* Al4N3P (Pm), +3% biaxial strain in the (001) plane, other dimensions held: GGA-PBEsol (remark: without LO-TO splitting) highest zone-center phonon 665 cm-1
* TiNbMoPt (F-43m): GGA-PBEsol volume 15.7 Å³/atom
* BaHfN2 (P4/nmm): HSE06 volume 17.9 Å³/atom
* Sr3Zn3BiAs2H3 (R3, #146): DD-r2SCANH calculated band gap 1.92 eV
* LaPt2Ag2 (Fmmm, #69): optPBE-vdW calculated band gap 0.00 eV
* CaZn4S4Se (R3m, #160): HSE06 calculated smallest direct gap 2.575 eV
* A15 Ta3Au: LDA (VWN) density of states within about 0.2 eV of the Fermi level 1.491 states/eV per atom
* rhombohedral Ba2BiSbO6: mBJ calculated smallest direct gap 3.638 eV
* ordered ZnS0.6Te0.4 (I-4m2, #119): HISS calculated smallest direct gap 2.487 eV
* CoIrAg (I4mm, #107): HSE06 calculated band gap 0.00 eV
* Hf2V3Ni (R-3m, #166): PET-OMat-S (machine-learned potential) volume 15.7 Å³/atom
* Cu2ZnBr4 (I-42m, #121): GFN1-xTB (tight binding) (remark: without LO-TO splitting) highest zone-center phonon 192 cm-1
* La2Ru2GeSi (P4mm, #99): LDA density of states within about 0.2 eV of the Fermi level 0.738 states/eV per atom
* Ti2CuNi3Al2 (P-4m2, #115): r²SCAN volume 12.7 Å³/atom
* Mg5S4Se (R3m): MACE-MPA-0 (machine-learned potential) bulk modulus 54 GPa
* Ca6TiO8 (Fm-3m, #225): GGA-PBEsol elastic constant C44 74.19 GPa, Poisson's ratio (Hill average) 0.226, longitudinal speed of sound in a polycrystal 7.988 km/s, transverse speed of sound in a polycrystal 4.751 km/s, elastic Debye temperature 654.9 K